Compound	Space group	Method	Average volume per atom [A^3/atom]
AuZnPd2In2	Cm, no. 8	PET-MAD-S 1.6 (machine-learned potential)	17.2